DFT results

r2SCAN+rVV10 shifted to the HSE06 gap gives TlK2Cs3Br6 [C2/m] a photon energy at which the direct absorption coefficient reaches 1 μm⁻¹ of 4.72 eV, a computed absorption edge offset above E_g of 0.09 eV, a photon energy at which the direct absorption coefficient reaches 10 μm⁻¹ of 5.34 eV, a direct optical absorption coefficient α at λ = 589 nm of 0.00 per μm and an ideal solar cell efficiency for a 0.5 μm thick absorber with direct absorption only of 0.0 %. r2SCAN+rVV10 shifted to the HSE06 gap gives CdMg2Br6 [P-31m] a photon energy at which the direct absorption coefficient reaches 1 μm⁻¹ of 4.83 eV, a computed absorption edge offset above E_g of 0.17 eV, a photon energy at which the direct absorption coefficient reaches 10 μm⁻¹ of 5.30 eV, a direct optical absorption coefficient α at λ = 589 nm of 0.00 per μm and an ideal solar cell efficiency for a 0.5 μm thick absorber with direct absorption only of 0.0 %.